Q: What does rev-vdW-DF2//r2SCAN+rVV10 give for the reaction Zr* + 4 F* + 2 H2O(g) → Zr vacancy + ZrF2(OH)2(g) + 2 HF(g) at a top Zr atom (originally bonded to 6 F; already out on the surface, 6.4 Å from its lattice site) on fluorinated (1̄11)-oriented slab of monoclinic ZrO₂ with 18.0 × 10¹⁴ fluorine atoms per cm² (surface: rebuilt, cell area: 1.33 nm²) (remark: r2SCAN+rVV10 missed its lab check on which materials etch; the surface has many rebuilt forms, and lower ones may exist; the surface is metastable, as it has a lower form)?
A: The energy of the overall reaction per atom removed is 3.06 eV.

Task: estimate the rev-vdW-DF2//r2SCAN+rVV10 result for the etch reaction 1/2 Ga2O3(s) + 3 HCl(g) + DME(g) → GaCl3(DME)(g) + 1.5 H2O(g) (DME = 1,2-dimethoxyethane) of bulk solid phase of Ga₂O₃ in C2/m (remark: only r2SCAN+rVV10 has a lab check's verdict).
Answer: energy of the overall reaction per atom removed -1.13 eV